Calculated properties

Formula	Space group	System	Method	RPBE-calculated adsorption energy E_ads for COOH [eV]	RPBE-calculated adsorption energy E_ads for HCOO [eV]	DFT-RPBE adsorption energy of COOH relative to that of HCOO [eV]
monoclinic Bi11InPd6	Cm	(100) surface plane	RPBE	0.04	-0.92	0.96
Ag2CuGaS4	I-42m	(110) surface, slab: large	RPBE	-0.68	0.03	-0.70
tetragonal Bi3Pd12Mn	P4/mmm	(114) surface plane	RPBE	-0.60	-0.86	0.25
Ni3P2	I4/mmm	(001) surface, slab: large	RPBE	-0.43	-0.52	0.09